First-principles data

scandium gallium rhenium oxide (Sc11Ga20ReO48) in F222 by DFT (r2SCAN) => K_0 185 GPa
ordered ZnSe0.75S0.25 in P-43m, interstitial carbon (C(i)) by the study of a defect in DD-RSH-CAM (with r2SCAN's lattice and size correction) => DD-RSH-CAM donor transition level below the conduction band minimum 1.79 eV, acceptor charge transition level (CTL) of the defect above E_V in DD-RSH-CAM 2.70 eV, deepest defect level from the nearest band edge (DD-RSH-CAM) 1.45 eV